Calculated properties

According to DFT-HSE06, Na8As2Se [C2/m] has a calculated smallest direct gap of 0.86 eV.
According to DFT-HSE06, Bi₁₂O₂₀Ti [I23] has a Heyd–Scuseria–Ernzerhof (HSE06) bulk modulus B of 56 GPa, a HSE06 shear modulus G of 27 GPa and a Young's modulus calculated with HSE06 of 69 GPa.
At the DFT-r2SCAN level, MnSe₂Zn(112̄0) surface [R3m] (another cut) shows a surface energy of 0.48 J m-2.
At the DFT-r2SCAN level, Al₂SSi [I4̄2d] shows a theoretical density of 2.19 g cm⁻³, a decomposition energy (negative if stable) of 77 meV/atom and a cohesive energy Ec of 4.14 eV atom⁻¹.